Computed values

Task: estimate the the Bethe-Salpeter equation (on r2SCAN's bands) result for ScMgNaTeSe₂ (space group #166).
Answer: binding energy of the lowest singlet exciton by the Bethe-Salpeter equation 0.167 eV, height of the lowest singlet exciton above the lowest triplet 0.000 meV and separation of the lowest singlet from the first that isn't dark 167 meV